{"compound": "Al3 Fe10 Pd17", "space_group": "Cmm2", "method": "r²SCAN", "formation energy [eV per atom]": -0.3}
{"compound": "CsLiB2C14", "space_group": "P-6m2", "method": "r²SCAN", "formation energy [eV per atom]": -0.1}